DFT results

MgSc2Ni in P4/mmm, (110) surface, 6.8 Å film
functional: r2SCAN+rVV10
specific surface energy: 1.36 J m-2

Au3Ag5 in I-4m2, #119, (100) slab, 6.1 Å film
functional: SevenNet-0 (machine-learned potential)
specific surface energy: 0.89 J m-2